Computed values

Compound, System, Theory, Remark, BE(Hf 4f7/2) relative to E_vac of the surface prior to adsorption (single-line experimental calibration) [eV]
amorphous HfO2 surface at a coverage of 6.7 OH per nm², "surface Hf atom (bonded to 6 O, and to O of the adsorbate; 3.0 Å below the adsorbate-free surface's top heavy atom) beside intact adsorbed MeOH, adsorbed at a surface density of 0.84 × 10¹⁴ per cm²", PBEsol ΔSCF on r²SCAN+rVV10 geometries, "its lab check passed, but had no case like this; one small patch, and a learned potential made the glass; its calibration, in a metal, may not carry over; less sure for a transition metal in a compound", 20.55